In-Ga-Zn oxide (amorphous, 2:2:1 metal atomic ratio), O atom (bonded to 2 In, 1 Ga and 1 Zn; 3.95 Å from the defect) at interstitial H (charge -1; as a hydroxyl; nearest metals Zn at 2.5 Å, Ga at 2.5 Å, In at 2.8 Å, Zn at 2.8 Å and In at 3.0 Å) by DFT (r2SCAN) (remark: not checked against measurements; a learned potential made the glass; metals trap two of the electrons, and in HSE06 such forms are almost never as stable as charge +1; without the cell's charged background, about 0.2 eV higher per unit of positive charge; with the core hole its sign may differ) => initial-state O 1s binding-energy shift (relative to its element's mean in the defect-free film) -0.13 eV, initial-state O 1s binding-energy shift (relative to the same atom without the defect) 0.14 eV
bare (111) face of copper, reaction C2H5O* + H2O → EtOH + OH* at a full inhibitor layer of ethanol (bound by EtOH → C2H5O* + ½ H2; 4.7 per nm²), 1.48 nm² cell by rev-vdW-DF2//r2SCAN+rVV10 (remark: r2SCAN+rVV10 missed its lab check on layers' densities and losses) => transition-state energy (relative to the separated reactants) -0.13 eV, reaction energy (from the separated reactants to the adsorbed products) -0.27 eV, reaction energy (from the separated reactants to the separated products) 0.40 eV, desorption energy of the gaseous product 0.67 eV
amorphous In-Ga-Zn oxide (In:Ga:Zn = 5:1:3), O atom (bonded to 3 In and 1 Zn; 3.47 Å from the defect) at an O vacancy holding two H (charge +2; as one H on metal and a hydroxyl; the missing O was bonded to 3 In and 1 Zn; nearest metals In at 2.1 Å, In at 2.1 Å, In at 2.6 Å, Zn at 2.7 Å and In at 3.6 Å) by DFT (r2SCAN) (remark: such values missed their lab check; a learned potential made the glass; includes a lasting rearrangement of the glass) => quadrupole coupling C_Q of ¹⁷O -2.57 MHz, field-gradient asymmetry η 0.62
isolated slab with 5 metal-atom layers built from bulk P21/c ZrO2 in the (-111) orientation, in-plane lattice relaxed, with areas as cut, bare by one-shot HSE06 on r2SCAN+rVV10 orbitals and geometries (remark: this method missed its lab check; the k-mesh can miss a band edge) => ionisation energy (from the bulk band edge, mean of both faces) 7.89 eV
the aqueous cleavage of the Ge-O bond of Ge(OH)3-OSi(OH)3 (a cluster model of SiGe's oxide) by HF2⁻, 3 further explicit waters, etchant at 1 mol/L, associative path by ωB97M-V/SMD//B3LYP-D4 (remark: this method missed its lab check; the change with temperature is unreliable) => Gibbs energy barrier at 80 °C (largest rise from the reactants or any minimum reached first, even off the path) 31.4 kJ/mol, log10 of the Eyring rate per bond in s⁻¹ (80 °C, 1 mol/L of etchant) 8.2
O–O pair (neutral atoms, isolated), lowest electronic state found, relative to the separate atoms by scalar-relativistic PBE0 (remark: not checked against measurements; the basis may hold a barely bound electron too tightly) => interaction energy (0.7 Å apart) 36.30 eV
amorphous InGaZnO4 (cooled at 3 K/ps), In atom (bonded to 6 O; 2.74 Å from the defect) at interstitial H (charge +1; as a hydroxyl; nearest metals Zn at 2.3 Å, In at 2.7 Å, In at 2.7 Å, In at 2.8 Å and Zn at 3.0 Å) by DFT (r2SCAN) (remark: such values missed their lab check, which had only other elements; a learned potential made the glass) => quadrupole coupling C_Q of ¹¹⁵In 124 MHz, field-gradient asymmetry η 0.77
removal of one chlorine atom from an isolated TiHCl molecule to leave TiH by PBE0-D3(BJ)//ωB97X-D3(BJ) (remark: not checked against measurements) => bond dissociation energy at 0 K 4.79 eV
the aqueous cleavage of the Si-Si bond of SiH(SiH3)2-SiH3 (a cluster model of silicon) by HF with HCl, 3 further explicit waters, etchant at 1 mol/L, its parts already together, direct path with no adduct by LC-ωPBE-D3(BJ)/SMD//B3LYP-D4 (remark: this method missed its lab check) => Gibbs energy barrier at 25 °C (largest rise from the reactants or any minimum reached first) 142.0 kJ/mol, log10 of the Eyring rate per bond in s⁻¹ (25 °C, 1 mol/L of preassociated etchant) -12.1
LiPt (space group P-6m2, #187), r2SCAN structure by r2SCAN + spin-orbit coupling + Boltzmann transport with a constant mean free path (remark: not checked against measurements) => transverse orbital magnetoresistance Δρ/ρ (averaged over three axes, with field times mean free path at 100 T nm) 0.47 %, transverse orbital magnetoresistance Δρ/ρ (averaged over three axes, with field times mean free path at 1000 T nm) 14 %, longitudinal orbital magnetoresistance Δρ/ρ (averaged over three axes, with field times mean free path at 100 T nm) 0.015 %, longitudinal orbital magnetoresistance Δρ/ρ (averaged over three axes, with field times mean free path at 1000 T nm) 0.41 %
wurtzite GaN co-doped with Sr (4.17% of cation sites) and Sn (4.17% of cation sites), stress-free, one quasi-random Ga44Sr2Sn2N48 cell by hybrid DFT (HSE06) (remark: this method missed its lab check) => computed band gap (counting any defect levels) 2.7 eV
slab model of the orthorhombic Pca21 HfO2 (101) surface (free-standing, 12 cation layers), polar axis c, with 1 × (F⁻ added on the positive face and O replaced by F on the negative face) per 36 Å² cell by r2SCAN+rVV10 (remark: not checked against measurements) => change from the bulk in the spacing between cation layers 7 and 8 (counted from the polarization's positive face) -0.2 %, change from the bulk in the spacing between cation layers 8 and 9 (counted from the polarization's positive face) 0.6 %, change from the bulk in the spacing between cation layers 9 and 10 (counted from the polarization's positive face) -1.6 %, change from the bulk in the spacing between cation layers 10 and 11 (counted from the polarization's positive face) 5.8 %, change from the bulk in the spacing between cation layers 11 and 12 (counted from the polarization's positive face) -9.6 %
SiF3I* → SiF2I* + F* on the Si/Ti-terminated C54-TiSi2(131) surface (lattice parameters a < b < c) by optB88-vdW//rev-vdW-DF2 (remark: the same calculation in rev-vdW-DF2 missed its lab check; DFT didn't follow the whole path) => activation barrier from the adsorbed reactant 0.44 eV, energy of the transition state relative to the gas-phase reactant -0.53 eV
bare Ru(0001), reaction WCl5 → WCl4* + Cl* (dissociative adsorption), 1.01 nm² cell by r2SCAN+rVV10 (remark: not checked against measurements; other bonds change too) => reaction energy (from the separated reactants to the product) -6.01 eV
amorphous In-Ga-Zn oxide (In:Ga:Zn = 2:3:1), O atom (bonded to 2 In, 1 Ga and 1 Zn at 1.97 to 2.22 Å), defect-free, quenched sample 2 by r2SCAN with semicore states (remark: such values missed their lab check; a learned potential made the glass) => quadrupole coupling C_Q of ¹⁷O -1.75 MHz
titanium-doped ZrO2 in the polar Pca2_1 phase, Ti on 6.25% of cation sites, clamped to the polar phase's (001) plane at 0% biaxial strain, in its own lowest orientation, one quasi-random Zr30Ti2O64 cell by DFT (LDA) (remark: not checked against measurements) => energy relative to the polar Pca21 film 0.0 meV per formula unit
the product complex of the gas-phase protolysis Ti(N(CH3)2)4 + HCOOH → Ti(N(CH3)2)3(HCOO) + HN(CH3)2, singlet by PBE0-D3(BJ)//ωB97X-D3(BJ) (remark: not checked against measurements) => enthalpy at 298 K relative to the separated reactants -120.5 kJ/mol
P at the Ir(111)/TaN(0001) coincidence interface with Ta-terminated WC-type TaN, substituting on the most compressed Ir site, one solute atom per 1.02 nm², matched at 16:13 surface cells, rotated by 13.9°, TaN strained by 2.7% and 2.7% by DFT (r2SCAN) (remark: not checked against measurements; an idealized interface, with no sites tried inside the TaN) => segregation energy from a substitutional site in bulk Ir (negative if bound) -0.40 eV
Al at the Σ7 (321)[-111] symmetric tilt grain boundary in fcc Rh, substituting for Rh 0.5 Å from the boundary plane, one solute atom per 0.81 nm² by DFT (r2SCAN) (remark: this method missed its lab check) => segregation energy from a substitutional site in bulk Rh (negative if bound) -0.12 eV
the gas-phase dissociative ionization e⁻ + HfCp(NMe2)3 → Hf(NMe2)3 + Cp⁺ + 2 e⁻ by PBE0-D3(BJ)//ωB97X-D3(BJ) (remark: not checked against measurements) => thermochemical threshold energy at 0 K 12.47 eV
wurtzite GaN with Zn on 12.5% of the cation sites and Mo on 4.17% of the cation sites, stress-free, one quasi-random Ga40Zn6Mo2N48 cell by DFT-PBEsol (remark: not checked against measurements; the gap is narrow, which makes responses unsure) => static permittivity perpendicular to c (at fixed strain) 12.07, static permittivity along c (at fixed strain) 14.29
the reaction CH3F* → CH3* + F* on Al-terminated Al3Ti(110) by harmonic transition-state theory on RPBE//rev-vdW-DF2 => log10 of the forward rate constant in s⁻¹ (200 °C) 7.2, log10 of the forward rate constant in s⁻¹ (300 °C) 8.2, log10 of the forward rate constant in s⁻¹ (400 °C) 8.9, log10 of the backward rate constant in s⁻¹ (300 °C, per site at unit coverages) -7.4, log10 of the reaction probability per collision from the gas (300 °C) -7.2
the gas-phase protolysis Rh(acac)(cod) + N2H4 → Rh(NH2NH)(cod) + Hacac, Hacac: acetylacetone (enol), acac: acetylacetonate, cod: 1,5-cyclooctadiene by transition-state theory with Eckart tunneling on ωB97M-V//ωB97X-D3(BJ) (remark: this method missed its lab check on rates) => log10 of the reaction probability per collision (100 °C, high-pressure limit) -15.3, log10 of the reaction probability per collision (200 °C, high-pressure limit) -13.3, log10 of the reaction probability per collision (300 °C, high-pressure limit) -11.9, log10 of the reaction probability per collision (400 °C, high-pressure limit) -10.9
zinc monosulfide (space group F-43m, #216), antiphase boundary with (110) as its boundary plane, after sliding sideways from the ideal structure, with 2×10²⁰ free holes per cm³ by HSE06 on r2SCAN geometries (remark: not checked against measurements; the cell has little or no gap) => fault energy 2436 mJ/m²
a-GeS2, one H2 molecule, at one cell's lowest site, centred 3.36 Å from the nearest atom of the undisturbed glass, closest contact H to S 3.13 Å by PBE0-D3(BJ) on r2SCAN+rVV10 geometries (remark: not checked against measurements; a learned potential made the glass) => solution energy (from the free gas, negative if bound) -0.13 eV
gaseous Sn(OEt), name: ethoxotin by binary-encounter-Bethe (BEB) theory on Hartree-Fock orbitals with an ωB97M-V threshold (remark: not checked against measurements) => electron-impact ionization rate coefficient (Maxwellian electrons, kT = 2 eV) 1.2e-15 m³/s, electron-impact ionization rate coefficient (Maxwellian electrons, kT = 3 eV) 5.4e-15 m³/s, electron-impact ionization rate coefficient (Maxwellian electrons, kT = 5 eV) 2.3e-14 m³/s, electron-impact ionization rate coefficient (Maxwellian electrons, kT = 10 eV) 9.4e-14 m³/s
cubic Laves phase ScNi2, r2SCAN structure by hybrid DFT (HSE06) => product ρλ of resistivity and mean free path (constant mean free path) 14.7 ×10⁻¹⁶ Ω m²
a-SiO2 slab with 4.1 surface OH per nm², bis(cyclopentadienyl)ruthenium adsorbed on a full inhibitor layer of trimethoxy(propyl)silane (bound by Si(nPr)(OMe)3 + H* → SiC5H13O2* + CH4O; 2.8 per nm²), 1.45 nm² cell by ωB97M-V//r2SCAN+rVV10 (remark: not checked against measurements; one patch of a glass that a learned potential made; the slab has a lower form) => molecular adsorption energy (negative if bound) -0.57 eV
amorphous In-Ga-Zn oxide (In:Ga:Zn = 1:1:2), Zn atom (neighbours O at 1.88, 1.88 and 2.01 Å; nearest metal Zn at 2.91 Å; 1.94 Å from the defect) at an O vacancy (charge +2; the missing O was bonded to 1 Ga and 2 Zn; nearest metals Zn at 1.9 Å, Zn at 2.1 Å, Ga at 2.6 Å, Ga at 3.1 Å and Zn at 3.2 Å) by HSE06 on r2SCAN geometries (remark: such values missed their lab check; a learned potential made the glass) => quadrupole coupling C_Q of ⁶⁷Zn 45.9 MHz, field-gradient asymmetry η 0.74
zincblende gallium(III) antimonide, boron dopant on an antimony site, charge -2, no free-carrier scattering, 1e20 defects/cm³ by r2SCAN + T-matrix and Boltzmann transport (remark: this method missed its lab check on dopants that give free carriers) => lattice thermal conductivity at 300 K (with only the defect's mass change) 26.4 W/(m K)
reactant complex of the gas-phase insertion SiH(N(CH3)2)3 + SiH2 → CH3N(CH3)Si(N(CH3)2)(SiH3)N(CH3)CH3, singlet by PW6B95-D3(BJ)//ωB97X-D3(BJ) (remark: not checked against measurements) => enthalpy at 298 K relative to the separated reactants -124.6 kJ/mol
the gas-phase dissociative electron attachment e⁻ + LuI3 → LuI2 + I⁻ by ωB97M-V//ωB97X-D3(BJ) (remark: not checked against measurements) => thermochemical threshold energy at 0 K 0.80 eV